DFT results

Q: What does DFT-PBEsol give for the band of the antisymmetric Si-Cl stretch of Cl bonded to Si (2 modes per cell) at the reacting site after the step O-SiMe3* + SiCl4 → O-SiCl3* + SiMe3Cl (earlier: SiMe3(NMe2) binds at O-H and loses NMe2 as HNMe2) on α-cristobalite SiO2(101) with 4.9 single silanols per nm² (1.6 nm² cell) (remark: the product may have lower forms)?
A: The ⟨d⟩ of the stretching bonds is 2.031 Å.

Task: estimate the r2SCAN+rVV10 result for the band of the antisymmetric N-H stretch of hydrogen-bonded NH2 bonded to Si (one mode per cell) at the reacting site after the step N-H* + Si(nPr)(OMe)3 → N-Si(nPr)(OMe)2* + MeOH on β-Si₃N₄(0001) functionalized with NH₂ at 6.0/nm² and NH at 6.0/nm² (1.5 nm² cell) (remark: the product may have lower forms).
Answer: ⟨d⟩ of the stretching bonds 1.012 Å, Cartesian spring constant between the bonded atoms along the internuclear axis 41.6 eV/Å² and H···N/O H-bond length 2.25 Å